DFT results

* (2×2)-O/Ru(0001) (0.25 ML, hcp hollow), surface Ru atom (bonded to O and 9 Ru, and to In of the adsorbate; 1.2 Å below the adsorbate-free surface's top heavy atom; one of 3 alike) beside reacted InCl3 (split into In (on Ru) and 3 × Cl (on Ru)), coverage 0.99 × 10¹⁴ cm⁻²: r2SCAN ΔSCF on r2SCAN+rVV10 geometries (remark: its lab check passed, but had no case like this; other products may be lower) BE(Ru 3d5/2) relative to the Fermi edge with single-line experimental calibration 280.02 eV, ΔE_B(Ru 3d5/2) relative to the substrate line 0.03 eV, Ru 3d5/2 CLS in the initial-state approximation, relative to the substrate peak 0.10 eV, Ru 3d5/2 final-state shift vs. the substrate line -0.07 eV